Simulation summary

## InP (space group F-43m) doped with Be to 1.2×10²¹ cm⁻³ (6.25% substitution of In), neutral dopant repeated periodically, cell clamped at the dopant-free r2SCAN+rVV10 lattice, SO coupling ignored
r2SCAN results
remark: the same calculation in HSE06 missed its lab check
computed doping-induced change in the separation of the host-like conduction and valence band edges: 0.025 eV